| Formula | Symmetry | System | Theory | Electronic density of states near the Fermi level (within about 0.4 eV) [states/eV per atom] |
|---|---|---|---|---|
| Sr2Pt4Al3Si (strontium platinum aluminum silicide) | C222 | - | r²SCAN | 0.456 |
| ordered Mg0.5Zn1.5Y | P-3m1 | substitutional lanthanum impurity at the yttrium site (site 3 of 3), 1 out of 12 | SOGGA | 0.534 |
| Ga6N2PAs3 | P1 | neutral oxygen interstitial, 24-atom supercell | LDA | 0.075 |
| Ta2GaC MAX phase | P63/mmc | - | N12 | 0.348 |